[DFT (r2SCAN)] Ni substitution for Si at the Si-terminated NiSi2(111) ∥ N-terminated TiN(111) CSL interface, in place of the most compressed Si, antisite density 1 per 0.88 nm², commensurate at 7:12 surface cells, rotated through 10.9°, TiN lattice strained by -2.8% and -2.8% (remark: not checked against measurements; an idealized interface, with no sites tried inside the TiN): impurity segregation energy with respect to a substitutional lattice site in bulk NiSi2 (negative if bound) = 1.75 eV